DFT results

SiTeS (P3221) was studied in r²SCAN, where its density equals 2.42 g/cm3, its signed distance to the hull of all other phases (positive above) equals 48 meV atom⁻¹ and its E_coh per atom equals 3.67 eV per atom.

HgSn2As2 (R-3m) was studied in r2SCAN+rVV10, where its density equals 7.70 g/cm3, its signed distance to the hull of all other phases (positive above) equals 93 meV atom⁻¹, its E_coh per atom equals 2.74 eV per atom and its DOS at EF equals 0.29 per eV per atom.

Within r²SCAN, Zn3Ga4N6 (Pnnm) is found to have a density of 5.72 g/cm3, a signed distance to the hull of all other phases (positive above) of 49 meV atom⁻¹ and an E_coh per atom of 3.79 eV per atom.

TlAg3In2S6 (C222) was studied in r2SCAN+rVV10, where its density equals 5.35 g/cm3 and its E_coh per atom equals 3.40 eV per atom.

Ta9Ir8AuGa2Ge7 (P3m1) was studied in r²SCAN, where its density equals 13.72 g/cm3, its signed distance to the hull of all other phases (positive above) equals 16 meV atom⁻¹ and its E_coh per atom equals 6.73 eV per atom.

Within r²SCAN, Mo10Re3Al (P4/mmm) is found to have a density of 11.96 g/cm3, a signed distance to the hull of all other phases (positive above) of 37 meV atom⁻¹, an E_coh per atom of 5.94 eV per atom and a DOS at EF of 0.59 per eV per atom.

Within r²SCAN, Dy2LuPbB (P4/mmm) is found to have a density of 9.67 g/cm3, a signed distance to the hull of all other phases (positive above) of 72 meV atom⁻¹ and a DOS at EF of 0.22 per eV per atom.

Within r²SCAN, MnSiN2 (manganese silicon nitride) (P41212) is found to have a density of 4.19 g/cm3, a signed distance to the hull of all other phases (positive above) of 44 meV atom⁻¹ and an E_coh per atom of 5.37 eV per atom. In the lab, MnSiN2 (β-NaFeO2 type, Pna21) shows a density of 4.22 g/cm³ (directly measured, not X-ray).

MnRhO4 (P21/c) was studied in r2SCAN+U, where its density equals 6.24 g/cm3, its signed distance to the hull of all other phases (positive above) equals 21 meV atom⁻¹ and its DOS at EF equals 0.11 per eV per atom.

Ba4Si4C3 (P21) was studied in r²SCAN, where its density equals 4.03 g/cm3, its signed distance to the hull of all other phases (positive above) equals 157 meV atom⁻¹ and its E_coh per atom equals 4.76 eV per atom.

Cu3AlS4 (I-42m) was studied in r²SCAN, where its density equals 4.01 g/cm3, its signed distance to the hull of all other phases (positive above) equals 11 meV atom⁻¹, its E_coh per atom equals 4.02 eV per atom and its DOS at EF equals 0.80 per eV per atom.

InNbO2F (P4/mmm) was studied in r²SCAN, where its density equals 6.10 g/cm3, its signed distance to the hull of all other phases (positive above) equals 303 meV atom⁻¹, its E_coh per atom equals 5.25 eV per atom and its DOS at EF equals 0.14 per eV per atom.

Within r2SCAN+rVV10, Ag3TaS4 (Pmn21) is found to have a density of 5.73 g/cm3, a signed distance to the hull of all other phases (positive above) of 14 meV atom⁻¹ and an E_coh per atom of 4.28 eV per atom.

PdS (palladium(II) sulfide) (P42/mmc) was studied in r2SCAN+rVV10, where its density equals 6.18 g/cm3, its signed distance to the hull of all other phases (positive above) equals 25 meV atom⁻¹ and its E_coh per atom equals 4.21 eV per atom. Experimentally, PdS (P42/m) has a cohesive energy of 3.8 eV per atom. Experimentally, PdS (tetragonal, P42/m) has a density of 6.728 g/cm³ (single crystal).

Within r²SCAN, PdAu3H (P4/nmm) is found to have a density of 16.28 g/cm3, a signed distance to the hull of all other phases (positive above) of 34 meV atom⁻¹ and a DOS at EF of 0.25 per eV per atom.

Sn2S3 (ditin trisulfide) (R-3m) was studied in vdW-DF-cx, where its density equals 4.88 g/cm3, its signed distance to the hull of all other phases (positive above) equals 49 meV atom⁻¹ and its DOS at EF equals 0.26 per eV per atom. In experiments on Sn2S3 (ottemannite, Pnma), the density is 4.87 g/cm³ (synthetic).